ordered Sn0.2Ge0.2Si0.6 (space group R3m, no. 160), phosphorus incorporated on the silicon sublattice (PSi) (site 2 of 6), 1/18 substitution by r2SCAN -> substitution energy 0.54 eV
ZrMoS4 (space group P-6m2, no. 187), bromine incorporated on the sulfur sublattice (BrS) (next to 3 Zr), 1/16 substitution by PET-OMat-S (machine-learned potential) (remark: doubtful: it includes the strain energy of another functional's geometry) -> substitution energy -0.48 eV